DFT results

| compound | system | functional | remark | result |
|---|---|---|---|---|
| otherwise clean Si(111)-2×2 with adatoms | reaction Cl* + H* → HCl(g) (recombinative desorption) at an adatom and the nearest rest atom (Si-Cl and Ge-H), 1.54 nm² cell | transition-state theory on HSE06-D3(BJ)//r2SCAN+rVV10 | r2SCAN+rVV10 missed its lab check on barriers; the products lie above the transition state | log10 of the rate constant of crossing the barrier in s⁻¹ (400 °C) -1.5; log10 of the rate constant of crossing the barrier in s⁻¹ (600 °C) 2.0; log10 of the rate constant of crossing the barrier in s⁻¹ (800 °C) 4.2; log10 of the rate constant of crossing the barrier in s⁻¹ (1000 °C) 5.6 |
| hydroxylated monoclinic HfO2(-111), with 2.3 terminal OH and 2.3 bridging OH per nm² | reaction O-H* + SiMe3Cl → O-SiMe3* + HCl (first ligand exchange), 1.31 nm² cell | transition-state theory on rev-vdW-DF2//r2SCAN+rVV10 | r2SCAN+rVV10 missed its lab check on barriers; a lower path may exist; the saddle may be that of another motion | log10 of the rate constant of crossing the barrier in s⁻¹ (from an intermediate, 100 °C) 0.4; log10 of the rate constant of crossing the barrier in s⁻¹ (from an intermediate, 200 °C) 3.1; log10 of the rate constant of crossing the barrier in s⁻¹ (from an intermediate, 300 °C) 4.8; log10 of the rate constant of crossing the barrier in s⁻¹ (from an intermediate, 400 °C) 6.0 |
| β-Si3N4(0001) with 6.0 NH2 and 6.0 NH per nm² | reaction N-H* + GaEt3 → N-GaEt2* + C2H6 (first ligand exchange), 1.50 nm² cell | transition-state theory on ωB97M-V//r2SCAN+rVV10 | r2SCAN+rVV10 missed its lab check on barriers | log10 of the rate constant of crossing the barrier in s⁻¹ (from the adsorbed state, 100 °C) -7.1; log10 of the rate constant of crossing the barrier in s⁻¹ (from the adsorbed state, 200 °C) -2.9; log10 of the rate constant of crossing the barrier in s⁻¹ (from the adsorbed state, 300 °C) -0.2; log10 of the rate constant of crossing the barrier in s⁻¹ (from the adsorbed state, 400 °C) 1.7 |
| Si(100)-(2×1), with one H on each dimer atom | reaction Si-H* + SiCl4 → Si-SiCl3* + HCl (ligand exchange on a hydrogen-ended surface), 1.18 nm² cell | transition-state theory on HSE06-D3(BJ)//r2SCAN+rVV10 | not checked against measurements | log10 of the rate constant of crossing the barrier in s⁻¹ (from the adsorbed state, 300 °C) -4.0; log10 of the rate constant of crossing the barrier in s⁻¹ (from the adsorbed state, 400 °C) -1.5 |
| a-SiO2 with 4.1 Si-CH3 groups/nm² | etch step (*O)2Si(CH3)2 + HF(g) + H2O(g) → (*O)SiF(CH3)2 + *OH + H2O(g) (HF breaking the Si-O back bond, with H2O as the proton's relay), at the silicon atom that originally has 1.64 and 1.65 Å Si-O bonds and 1.84 and 1.85 Å Si-C bonds, losing the 1.65 Å bond, 1.45 nm² per cell | transition-state theory on rev-vdW-DF2//r2SCAN+rVV10 | r2SCAN+rVV10 missed its lab check on barriers; a lower adsorbed state, with the proton already passed, may exist; may include the release of crowding strain; one patch of a glass that a learned potential made; one site of one small amorphous model | log10 of the rate constant of crossing the barrier in s⁻¹ (from the adsorbed state, 25 °C) -8.9; log10 of the rate constant of crossing the barrier in s⁻¹ (from the adsorbed state, 250 °C) -0.6; log10 of the rate constant of crossing the barrier in s⁻¹ (from the adsorbed state, 600 °C) 3.8 |
| 4H-SiC(0001), with one H on each top Si atom | etch step (*C)3SiH + H2O(g) + H2O(g) → (*C)3Si(OH) + H2(g) + H2O(g) (H2O replacing H, with a second H2O as the proton's relay), 0.98 nm² cell | transition-state theory on r2SCAN+rVV10 | this method missed its lab check on barriers; on the hexagonally stacked one of this polytype's two terraces | log10 of the rate constant of crossing the barrier in s⁻¹ (from the adsorbed state, 25 °C) -10.3; log10 of the rate constant of crossing the barrier in s⁻¹ (from the adsorbed state, 250 °C) -2.4; log10 of the rate constant of crossing the barrier in s⁻¹ (from the adsorbed state, 600 °C) 1.7 |
| hydroxyl-covered α-Al2O3(0001) surface bearing 15.3 bridging OH groups nm⁻² | reaction (O)2AlCl* + H2O → (O)2Al(OH)* + HCl (co-reactant's ligand exchange; following O-H* + AlCl3 → O-AlCl2* + HCl and then O-H* + O-AlCl2* → (O)2AlCl* + HCl; the grafted Al is bonded to two O and one OH of the surface), surface supercell of 1.37 nm² | transition-state theory on r2SCAN+rVV10 | this method missed its lab check on barriers; the products lie above the transition state; the saddle may be that of another motion | log10 of the rate constant of crossing the barrier in s⁻¹ (from the adsorbed state, 300 °C) 8.1; log10 of the rate constant of crossing the barrier in s⁻¹ (from the adsorbed state, 400 °C) 8.7 |
| bare rutile SnO2(110) | ligand transfer O* + SOCl2 → O-SOCl* + Cl*, which hands Cl to a top Sn atom (originally bonded to 5 O), 1.29 nm² cell | transition-state theory on r2SCAN+rVV10 | not checked against measurements; a barrierless path may exist; a lower path may exist; sensitive to the slab's thickness | log10 of the rate constant of crossing the barrier in s⁻¹ (from the adsorbed state, 150 °C) 11.9; log10 of the rate constant of crossing the barrier in s⁻¹ (from the adsorbed state, 250 °C) 12.0; log10 of the rate constant of crossing the barrier in s⁻¹ (from the adsorbed state, 350 °C) 12.1 |
| AlN(10-10) passivated with one NH2 group per top-layer Al and one H atom per top-layer N | reaction N-AlMe(OiPr)* + N → N-AlMe(OCMe2)* + NH (hydrogen abstraction by a radical; following N-H* + AlMe2(OiPr) → N-AlMe(OiPr)* + CH4; the grafted Al is bonded to one N and one NH2 of the surface), simulation cell of area 0.93 nm² | transition-state theory on rev-vdW-DF2//r2SCAN+rVV10 | not checked against measurements | log10 of the rate constant of crossing the barrier in s⁻¹ (from the adsorbed state, 100 °C) 11.1; log10 of the rate constant of crossing the barrier in s⁻¹ (from the adsorbed state, 200 °C) 11.4 |
| amorphous InGaZnO4 with an areal OH density of 6.9 groups/nm² | reaction O-TiCl3* + H2O → O-TiCl2(OH)* + HCl (co-reactant's ligand exchange; following O-H* + TiCl4 → O-TiCl3* + HCl; the grafted Ti is bonded to one O and one OH of the surface), surface supercell of 1.16 nm² | transition-state theory on HSE06-D3(BJ)//r2SCAN+rVV10 | r2SCAN+rVV10 missed its lab check on barriers; one patch of a glass that a learned potential made; the products lie above the transition state | log10 of the rate constant of crossing the barrier in s⁻¹ (from the adsorbed state, 300 °C) 7.6; log10 of the rate constant of crossing the barrier in s⁻¹ (from the adsorbed state, 400 °C) 8.4 |
| Mo(110) with 3.6 F/nm² on the terrace | etch step *MoF3 + *F → MoF4(g) (the Mo is an adatom, and takes F from the terrace), cell area 1.12 nm² | transition-state theory on rev-vdW-DF2//r2SCAN+rVV10 | not checked against measurements; a structure isn't fully relaxed; the products lie above the transition state | log10 of the rate constant of crossing the barrier in s⁻¹ (25 °C) 6.3; log10 of the rate constant of crossing the barrier in s⁻¹ (250 °C) 9.1; log10 of the rate constant of crossing the barrier in s⁻¹ (600 °C) 10.6 |
| 2×1-reconstructed Ge(100) with each dimer atom terminated by one H | reaction Ge-H* + SiCl4 → Ge-SiCl3* + HCl (ligand exchange on a hydrogen-ended surface), surface supercell of 1.28 nm² | transition-state theory on HSE06-D3(BJ)//r2SCAN+rVV10 | not checked against measurements | log10 of the rate constant of crossing the barrier in s⁻¹ (from the adsorbed state, 300 °C) -2.3; log10 of the rate constant of crossing the barrier in s⁻¹ (from the adsorbed state, 400 °C) 0.0 |